[HSE06-D3(BJ)//r2SCAN+rVV10] Si(100)-(2×1), with one H on each dimer atom, reaction Si-H* + Al(NMe2)3 → Si-Al(NMe2)2* + HNMe2 (ligand exchange on a hydrogen-ended surface), 1.18 nm² cell (remark: its k-points omit Γ, so the gap may be too wide): calculated pre-reaction bandgap of the thin slab with surface states included = 2.12 eV, vacuum-aligned highest occupied eigenvalue of the initial slab = -5.50 eV, vacuum-aligned lowest empty level of the slab before the surface reaction = -3.38 eV, calculated electronic gap of the thin slab model with its surface states in the TS structure = 2.09 eV, calculated gap between the highest occupied and lowest unoccupied levels of the reacted thin slab (surface states included, any gaseous product removed) = 2.13 eV, position of the slab's highest filled level on the vacuum scale following the reaction and release of any volatile product = -5.18 eV
[G0W0@ωB97X-D3(BJ)//ωB97X-D3(BJ)] gaseous MoCp2H2, name: bis(cyclopentadienyl)dihydridomolybdenum (remark: not checked against measurements): electron binding energy of occupied level 7, numbered downward from the highest with degenerate levels taken together = 12.4 eV, electron binding energy of occupied level 8, numbered downward from the highest with degenerate levels taken together = 13.2 eV, electron binding energy of occupied level 9, numbered downward from the highest with degenerate levels taken together = 13.9 eV, electron binding energy of occupied level 10, numbered downward from the highest with degenerate levels taken together = 13.9 eV, electron binding energy of occupied level 11, numbered downward from the highest with degenerate levels taken together = 17.6 eV, electron binding energy of occupied level 12, numbered downward from the highest with degenerate levels taken together = 18.0 eV
[r2SCAN on HSE06 geometries] cubic Y2O3, aluminum–nitrogen defect pair (Al_{Y}–N_{O}), charge 0, spin 1/2, on the Y site with 6 O at a mean 2.28 Å, about C1 symmetry: net unpaired spin on all aluminum atoms combined = -0.01 electrons, net unpaired spin on all nitrogen atoms combined = 0.86 electrons, net unpaired spin on all oxygen atoms combined = 0.13 electrons, net unpaired spin on all yttrium atoms combined = 0.02 electrons
[HSE06] wurtzite AlN (space group P63mc), Sc on Al's site next to a vacancy of N, charge +2, spin 1/2, about Cs symmetry, nucleus: N with 4 Al at 1.84 to 1.92 Å, 3.65 Å from the atom with the most spin, mean of 2 alike: smallest-magnitude principal value of the ¹⁴N hyperfine tensor = 4.88 MHz, principal component of A(¹⁴N) with the second-largest magnitude = 4.96 MHz, principal ¹⁴N hyperfine coupling constant of largest magnitude = 11.2 MHz, core-polarization correction to the ¹⁴N Fermi-contact hyperfine coupling = -1.89 MHz
[PBEsol] diamond (C), diffusion of carbon-site indium via carbon vacancies, path: the lowest for long-range travel, charge -2 (remark: depends on the cell's size; the same calculation in r2SCAN missed its lab check): lowest eigenvalue of the saddle-point elastic dipole tensor relative to the orientation-averaged ground state (positive for lattice expansion) = -22.1 eV, intermediate principal component of the activation elastic dipole, saddle point minus orientation-averaged ground state (positive if it expands the crystal) = 23.7 eV, ΔP_max, largest principal elastic dipole of the transition state after subtracting the orientation-averaged ground-state dipole (positive for dilatation of the crystal) = 49.2 eV
[PBEsol with a finer k-mesh on r2SCAN+rVV10 geometries] parallel-plate capacitor of wurtzite-type Zn0.67Mg0.33O(0001) with both Au(111) plates grounded, 8 cation planes thick, ordered alloy with zigzag chains of the rarer cation, fcc Au strained to fit the film, abrupt single-domain model (remark: the same calculation in HSE06 missed its lab check; an electrode reconstructed; a band edge may be pinned at the Fermi level): electron barrier height for polarization directed away from the interface = 0.76 eV, electron injection barrier at the electrode to which the polarization points = 0.28 eV, p-type SBH (polarization away from the interface) = 0.88 eV, p-type Schottky barrier with polarisation pointing towards the interface = 1.36 eV
[r2SCAN+rVV10] NH2- and NH-covered beta-phase Si3N4(0001) (6.0 and 6.0 per nm², respectively), surface N atom (bonded to H and Si, and to Si of the adsorbate; donating an H bond to N; level with the adsorbate-free surface's top heavy atom) beside the adsorbed product of the step N-SiH2(NEt2)* + NH2 → N-SiH(NH2)(NEt2)* + H (earlier: SiH2(NEt2)2 binds at N-H and loses NEt2 as HNEt2), coverage 0.67 per nm² (remark: the product may have lower forms): interatomic distance between bonded N and H atoms = 1.02 angstrom, interatomic distance between bonded N and Si atoms = 1.72 angstrom, substrate–adsorbate bond distance d(N–Si) = 1.70 angstrom, H-bond distance between its own H and the accepting N atom = 2.05 angstrom
[PBEsol ΔSCF on r2SCAN+rVV10 geometries] Ru(0001), with a quarter layer of O in hcp hollows (2×2), C atom (bonded to 2 H and 2 C; one of 2 alike) of intact adsorbed BuPO3H2, coverage 0.57 per nm² (remark: not checked against measurements): core-level C 1s binding-energy shift (relative to C bonded to 2 H and 2 C in gaseous BuPO3H2, a mean over 2 such atoms, after adding the adsorbate-free surface's work function) = -1.15 eV
[r2SCAN] GaN, boron–beryllium defect pair (B_{Ga}–Be_{Ga}), charge 0, Cs symmetry, local vibrational mode: the 7th highest of 11, in a phonon gap: fraction of the mode's kinetic energy on one N atom 1.71 Å from the defect Be atom = 0.16, fraction of the mode's kinetic energy on one N atom 1.70 Å from the defect Be atom = 0.16, KE(defect Be)/KE(mode) = 0.14, KE(defect B)/KE(mode) = 0.09, fraction of the mode's kinetic energy on one N atom 1.65 Å from the defect B atom = 0.07, fraction of the mode's kinetic energy on one N atom 1.66 Å from the defect B atom = 0.06
[rev-vdW-DF2] reaction SiH3CH3* → CH3* + SiH3* on Si-terminated NbSi2(10-12) precovered with 7.8 CH3 per nm², 1.53 nm² cell (remark: this method missed its lab check on clean surfaces' barriers; the surface itself rearranges; the layer rearranges into a higher form than its reference, and a lower one may exist; the barrier may be far too high, as the path may not begin at the reactant's lowest pose; may include a further rebuilding of the surface; only an estimate, as no saddle converged): E_TS − E(separately adsorbed products) = 1.04 eV
[HISS] interface-adjacent O vacancy for o-Hf0.5Zr0.5O2(100) on a-Al2O3, 2.3 Å into the amorphous Al2O3 from interface 1, total charge +1, reaction: H in the O vacancy → the vacancy + H on a nearby anion (remark: one path at one site in one model; the products have a lower arrangement; not checked against measurements): E_TS − E_FS = 1.08 eV, E_FS − E_IS = 2.59 eV
[DD-PBE0 on HSE06 geometries] cubic In2O3, rhodium-on-indium substitution (Rh_{In}), charge +1, spin 1/2, on the In site with 6 O at a mean 2.18 Å, about Ci symmetry, nucleus: O with 1 Rh at 1.99 Å and 3 In at 2.22 to 2.29 Å, 1.99 Å from the atom with the most spin, mean of 2 alike: ¹⁷O isotropic hyperfine coupling constant = -4.93 MHz, ¹⁷O anisotropic HFCC A_aniso (A∥ = A_iso + 2A_aniso) = -11.5 MHz, quadrupolar coupling constant χ of oxygen-17 = -4.29 MHz, atomic spin population (Voronoi partitioning) = 0.062 electrons
[RPBE//rev-vdW-DF2] dissociation of adsorbed SiI3CH3 into SiI2CH3* and I* on Si-terminated Mo5Si3(110) (remark: not checked against measurements): surface reaction energy ΔE, each adsorbate in its own cell = -1.24 eV
[r2SCAN] amorphous In-Zn oxide (In:Zn = 1:5), O atom (bonded to 1 In and 3 Zn; 3.94 Å from the defect) at an O vacancy (charge +2; the missing O was bonded to 2 In and 2 Zn; nearest metals Zn at 2.3 Å, Zn at 2.4 Å, In at 2.4 Å, In at 2.7 Å and Zn at 2.9 Å) (remark: such values missed their lab check; a learned potential made the glass): ¹⁷O quadrupolar coupling constant C_Q = -3.35 MHz, EFG asymmetry parameter η = 0.60
[PBE0-D3(BJ)/SMD//B3LYP-D4] aqueous oxidation of the Si-As bond of SiH2(OH)-AsH2 (a cluster model of arsenic-doped silicon) by H2O2 with HCl, 3 further explicit waters, etchant at 1 mol/L, its parts already together, multistep oxidation (remark: this method missed its lab check): ΔG(separated reactants → reactant complex) at 25 °C = 12.2 kJ/mol, relative Gibbs energy of intermediate 1 (adduct, 25 °C, separated reactants = 0) = 44.3 kJ/mol, Gibbs free energy of the second transition state (H transfer) relative to the separated reactants at 25 °C = 44.0 kJ/mol, second-intermediate free energy referenced to the free reactants (adduct, 25 °C) = 43.1 kJ/mol, ΔG of TS3 relative to separated reactants (As–O formation, Si–As and O–O scission, H transfer, 25 °C) = 76.8 kJ/mol, Gibbs free energy change from the separated reactants to the product complex at 25 °C = -365.9 kJ/mol
[harmonic transition-state theory on rev-vdW-DF2] reaction SiH2I2* → SiH2I* + I* on Si-terminated tetragonal WSi2(112) precovered with 4.8 CH3 per nm², 1.24 nm² cell (remark: this method missed its lab check on clean surfaces' barriers; the surface itself rearranges; the barrier may be too high, as the path starts above the reactants' lowest state; the layer rearranges into a higher form than its reference, and a lower one may exist): log10 of the reverse reaction rate per site in s⁻¹ at unit coverages and 300 °C = 1.1